Computed values

Compound & Symmetry & System & Theory & Remark & Bulk modulus [GPa] \\
\hline
RuCo2NiGe4 & Pm & - & MACE-MPA-0 (machine-learned potential) & - & 141 \\
tetragonal Ni$_5$TlP & P4/mmm & - & SevenNet-l3i5 (machine-learned potential) & - & 145 \\
tetragonal La$_4$CoBi$_2$ & I4/mmm & - & SevenNet-l3i5 (machine-learned potential) & - & 51 \\
orthorhombic Y$_4$IrSe$_3$ & Cmmm & - & SevenNet-0 (machine-learned potential) & - & 70 \\
CuAlSTe & P1 & - & MACE-MPA-0 (machine-learned potential) & - & 54 \\
cubic TiRh$_3$B & Pm$\bar{3}$m & - & PET-MAD-S 1.6 (machine-learned potential) & - & 218 \\
tetragonal Rb$_2$FeF$_5$ & P4/mmm & - & PET-OMat-S (machine-learned potential) & - & 22 \\
tetragonal Ba$_3$GeSe$_4$ & P4/mmm & - & MACE-MPA-0 (machine-learned potential) & - & 44 \\
monoclinic MnFePt$_3$Ni$_3$ & C2/m & - & r²SCAN & - & 213 \\
rhombohedral CuInSn$_2$O$_6$ & R3 & - & MACE-MPA-0 (machine-learned potential) & - & 113 \\
orthorhombic SrCa$_3$Ir$_2$Ag$_2$N$_2$ & Pmma & - & PET-MAD-S 1.6 (machine-learned potential) & - & 75 \\
cubic Pb$_2$AlNbO$_6$ & Fm$\bar{3}$m & - & r²SCAN & - & 190 \\
orthorhombic Au$_2$CdSiSe$_4$ & Pmn2$_1$ & - & MACE-MPA-0+D3(BJ) (machine-learned potential) & - & 35 \\
VRuCoNi & Pmmm & on the lattice of VRuCoPt & PET-OMat-S (machine-learned potential) & - & 168 \\
MgPd5Al2 & I4/mmm & - & PBEsol & - & 154 \\
tetragonal Mn$_2$CoPt$_2$Ni & P4mm & - & MACE-MPA-0 (machine-learned potential) & not the ground state & 176 \\
Pd2NiSn & P4/mmm & - & HSE06 & - & 168 \\
trigonal Ca$_2$PdAu$_3$Cd$_2$ & P3m1 & with the lattice vectors of Ca$_2$PdAu$_3$In$_2$ & r²SCAN & - & 73 \\
orthorhombic SiGe & Pmma & - & BLYP & - & 62 \\
rhombohedral PdCu$_2$Zn$_2$ & R$\bar{3}$m & - & PET-OMat-S (machine-learned potential) & - & 125 \\
orthorhombic Hf$_2$FeCoNi$_2$GaAl & Pmm2 & - & SevenNet-0 (machine-learned potential) & - & 161 \\
orthorhombic Al$_4$NP$_2$Sb & Pmm2 & - & PET-MAD-S 1.6 (machine-learned potential) & - & 85 \\
orthorhombic Rb$_2$PdF$_3$Cl & Amm2 & with the lattice vectors of K$_2$PdF$_3$Cl & SevenNet-0 (machine-learned potential) & - & 30 \\
cubic Ni$_3$Sb & Pm$\bar{3}$m & - & PET-OMat-S (machine-learned potential) & - & 167 \\
orthorhombic Sc$_3$In$_5$ & Cmmm & - & MACE-MPA-0 (machine-learned potential) & - & 56 \\
trigonal MgLaNi$_2$Sn$_2$ & P$\bar{3}$m1 & - & MACE-MPA-0 (machine-learned potential) & - & 75 \\
Be2ZnCd5S8 & C2 & - & MACE-MPA-0 (machine-learned potential) & - & 59 \\
trigonal InGa$_3$As$_3$Sb & P3m1 & - & PET-MAD-S 1.6 (machine-learned potential) & - & 57 \\
hexagonal PdSi & P6$_3$/mmc & under 3 GPa pressure & PET-MAD-S 1.6 (machine-learned potential) & - & 159 \\
VRh & Pmma & on the lattice of TaRh & PET-OMAD-S (machine-learned potential) & - & 128 \\
monoclinic Pd$_4$AuCuSn$_4$ & Pm & - & PBEsol & - & 124 \\
BiIn2FeO6 & R3 & - & r²SCAN & not the ground state & 165 \\